Simulation summary

Ca2PaN3 (Cmcm) | r²SCAN | mean atomic volume 16.9 A^3/atom
MgAl2SiP4 (I-42m), (102) slab | r²SCAN | ionization potential 5.76 eV
gallium aluminum nitride (Ga2AlN3) (P-4m2), (201) slab | r²SCAN (remark: may be polar) | surface formation energy 2.35 J m-2
BaGeN2 (Cmce) | r²SCAN | mean atomic volume 16.6 A^3/atom
calcium gold silicide (Ca8Au3Si12) (P2) | r²SCAN | total magnetic moment per atom 0.00 μB per atom
BeGeP2 (Pna21), (120) surface | r²SCAN | surface formation energy 0.97 J m-2
calcium indium oxide (Ca9In3O2) (C2/m) | r²SCAN | shear modulus G 27 GPa | E 67 GPa
vanadium oxide (V2O5) (P42/mbc), element: O | r²SCAN+U | surface V_O formation energy 1.70 eV